* orthorhombic CuHgSCl [Pbam]: r²SCAN+rVV10 net magnetic moment 0.0 μB per atom
* CdSnTeO6 [P312]: r²SCAN+rVV10 density 6.58 g/cm³, energy above competing phases 32 meV/atom, cohesive energy 4.20 eV/atom
* Sr2GeSe4 [Ama2]: r²SCAN+rVV10 shear modulus 18 GPa, Young's modulus 45 GPa
* trigonal CrFeBe4 [P-3m1]: r²SCAN volume 9 Å³ per atom